Computed values

interstitial O in loosely packed, low-density amorphous InGaZnO₄ (5.53 g/cm³), at a site where it rests at charge 0 as a peroxide ion, with O bonded to Ga at 1.86 Å, and O bonded to Zn at 2.12 Å, Zn at 2.14 Å, In at 2.22 Å
functional: DD-PBE0
remark: a learned potential made the glass; not checked against measurements, and a related check on crystals missed; one site in one model
transition level (−2/0) below E_c: 1.13 eV
transition level (−2/0) above E_v: 2.60 eV